Computed values

## Ba3Au2Zn2As4 (P-3m1), +3% uniaxial strain along [1-100]
BEEF-vdW results
strain-induced change in total energy: 5.030 meV per atom
σ (uniaxial, tension positive): 2.011 GPa

## LaLuZrGa2 (I-4m2), at 4 GPa
AM05 results
DOS near E_F (about ±0.2 eV): 0.980 states/eV per atom